Calculated properties

r2SCAN+rVV10 gives Pm-3m TiRu(100) on Fm-3m TaN(100), fit 2 an interface separation energy of 3.16 J/m², a closest atomic contact across the interface of 2.20 Å and a ΔΦ (TiRu relative to TaN) of 0.761 eV.
r2SCAN+rVV10 gives zircon-type HfSiO₄(101) covered by hexagonal La(0001) a closest atomic contact across the interface of 2.36 Å and an interfacial dipole of 1.07 eV.
r2SCAN+rVV10 gives trigonal Ti₃O(0001) covered by hexagonal TiB₂(0001) an interface separation energy of 9.32 J/m², a closest atomic contact across the interface of 2.35 Å and a ΔΦ (TiB₂ relative to Ti₃O) of 1.64 eV.
r2SCAN+rVV10 with HSE06 band edges predicts that P42/nmc HfO2(100) on Fm-3m SrF2(111), fit 2 has a hole barrier from HfO₂ into SrF₂ of 2.78 eV and an electron barrier from SrF₂ into HfO₂ of 0.0135 eV.